DFT results

| Crystal | Symmetry | Functional | Result |
|---|---|---|---|
| C$_{14}$H$_{18}$Cl$_2$CrN$_2$ | P-1 | r2SCAN+rVV10 | energy above hull 133 meV/atom; cohesive energy 4.70 eV/atom; density 1.55 g/cm³ |
| NaPuO$_2$(CO$_3$) | P6$_3$/mmc | DFT (r2SCAN) | electron mass (in the ab plane) 6.5 m_e |
| Cr2Se3 | C2/m | DFT (r2SCAN) | bulk modulus 72 GPa |
| Cu$_5$Au$_6$In | P2/m | DFT (r2SCAN) | permittivity at 633 nm (ε1) -11; permittivity at 633 nm (ε2) 5.2 |
| La3Y2Co2 | C2/m | DFT (r2SCAN) | resistivity times mean free path along worst axis 38.7 ×10⁻¹⁶ Ω m² |
| Ba$_5$In$_2$Al$_2$IrO$_{13}$Cl | P6$_3$/mmc | r2SCAN shifted to the HSE06 gap | refractive index at long wavelengths 1.99; electronic permittivity 3.96; refractive index at 589 nm 2.10; birefringence at long wavelengths 0.062; birefringence at 589 nm 0.186; onset of direct absorption at 1 per μm 1.82 eV |
| ZrMn$_2$GeC | Cmcm | DFT (r2SCAN) | nearest neighbours (Mn–C) 1.86 Å; nearest neighbours (Mn–Ge) 2.41 Å; nearest neighbours (Zr–C) 2.47 Å |
| Cu$_2$Si | Immm | DFT (r2SCAN) | formation energy 0.0 eV per atom |
| ZnScInSe$_3$ | P2$_1$/m | r2SCAN+rVV10 shifted to the HSE06 gap | refractive index at long wavelengths 2.85; electronic permittivity 8.12; refractive index at 589 nm 3.25; birefringence at long wavelengths 0.065; birefringence at 589 nm 0.076; onset of direct absorption at 1 per μm 2.30 eV |
| Li$_3$Y$_3$HfSe$_8$ | R-3m | DFT (r2SCAN) | formation energy -1.9 eV per atom |
| Nb$_{10}$C$_7$ | C2/m | DFT (r2SCAN) | volume 13 Å³ per atom |
| Heusler DyInPd₂ | - | DFT (r2SCAN) | mean Bader basin volume (Dy) 15.2 Å³; mean Bader basin volume (Pd) 21.1 Å³; mean Bader basin volume (In) 19.0 Å³ |
| Y2N | R-3m | r2SCAN+rVV10 | wavelength (dip in reflectance) 450 nm; reflectance (dip in reflectance) 22 % |
| Y$_2$ScCu$_6$ | P6/mmm | DFT (r2SCAN) | field gradient Vzz (Y) -2.16 ×10²¹ V/m²; field gradient's asymmetry (Y) 0.00; field gradient Vzz (Sc) -2.01 ×10²¹ V/m²; field gradient's asymmetry (Sc) 0.00; quadrupole coupling size (Sc) 10.7 MHz; highest NQR line (Sc) 2.29 MHz |
| Hf$_2$PtGe$_2$ | C2/m | DFT (r2SCAN) | electrons per atom (filled shells, Ge 4p) 3.0; band centre from the Fermi level (filled shells, Ge 4p) -4.23 eV |
| La$_4$Mn$_3$TiO$_{12}$ | P-1 | r2SCAN+U | hole mass (at 4° from c) 0.73 m_e; hole mass (at 21° from [110]) 2.1 m_e; hole mass (at 22° from [1−10]) 2.6 m_e |